First-principles data

Within PBEsol, trigonal AlIn2NAs2 [No. 156] is found to have a density of electronic states g(E) within roughly 0.2 eV on either side of the Fermi level of 0.121 states/eV per atom, a Hill-averaged shear modulus GH of 30.21 GPa, a Hill-averaged Young's modulus of 79.82 GPa, an elastic stiffness c11 of 116.5 GPa, an elastic stiffness c12 of 52.31 GPa and an elastic stiffness c13 of 47.18 GPa.
TiIr2 [Cmmm] was studied in HSE06, where its calculated bandgap energy equals 0.00 eV.
Within PET-OMAD-S (machine-learned potential), tetragonal PdNb2 [No. 129] is found to have a lowest zone-center optical phonon frequency (negative if imaginary) of 82.96 cm⁻¹.
Within PET-OMat-S (machine-learned potential), NbNiSi2 [P4/nmm] is found to have a Hill-averaged shear modulus GH of 93.73 GPa, a Hill-averaged Young's modulus of 237.1 GPa, an elastic stiffness c11 of 264.5 GPa, an elastic stiffness c12 of 143.3 GPa, an elastic stiffness c13 of 116.0 GPa and an elastic stiffness c33 of 240.2 GPa.
Within HSE06, triclinic RuLaBa2O6 [No. 2] (remark: not the ground state; without LO-TO splitting) is found to have an ω_max(Γ) of 759 cm⁻¹.
rhombohedral CoFe2Mn [No. 166] was studied in HSE06, where its density of electronic states g(E) within roughly 0.2 eV on either side of the Fermi level equals 0.374 states/eV per atom, its spin polarization ratio near the Fermi energy equals -38.45 % and its maximum local spin moment equals 3.962 μ_B.
Within MACE-MPA-0 (machine-learned potential), orthorhombic SnInAu [No. 31] is found to have a heat of formation of -0.14 eV per atom.
WMoS4 [P-6m2] was studied in BEEF-vdW (remark: without LO-TO splitting), where its ω_max(Γ) equals 454 cm⁻¹.